Ga27As26N (P1)
functional: DFT-r2SCAN
average volume per atom: 22.2 Å³/atom

beta-Al₂TiO₅
functional: DFT-r2SCAN
average volume per atom: 10.2 Å³/atom

Sr0.25Y0.75PtSn (Pnma), random alloy
functional: DFT-r2SCAN
average volume per atom: 22.4 Å³/atom

Rh₀.₂₅Mn₀.₇₅Sn₂ (No. 140), substitutionally disordered alloy
functional: DFT-r2SCAN
average volume per atom: 20.7 Å³/atom

Sr₂RhIrSi₂ (No. 115)
functional: r²SCAN+rVV10
average volume per atom: 24.2 Å³/atom

Ni₃Si₀.₂₅Ge₀.₇₅ (No. 221), substitutionally disordered alloy
functional: DFT-r2SCAN
average volume per atom: 10.9 Å³/atom

Hf₀.₂₅W₀.₇₅Se₂ (No. 194), substitutionally disordered alloy
functional: r²SCAN+rVV10
average volume per atom: 21.6 Å³/atom

Ni₀.₃₆₇B₀.₆₃₃As (No. 216), substitutionally disordered alloy
functional: DFT-r2SCAN
average volume per atom: 14.8 Å³/atom